crystal, system, method, remark, "reaction energy of filling the O vacancy (negative if favourable) (from ½Cl2, charge 0 when empty and +1 when filled, Fermi level at the conduction band minimum) [eV]", "reaction energy of filling the O vacancy (negative if favourable) (from ½Cl2, charge +2 when empty and +1 when filled, Fermi level at the conduction band minimum) [eV]"
"chlorine-on-oxygen substitutional defect in InGaZnO4 (amorphous, low density, 4.75 g/cm³)", average over sites, DD-PBE0, a learned potential made the glass; not checked against measurements; the sites that gave a value needn't be typical, -1.32, -3.35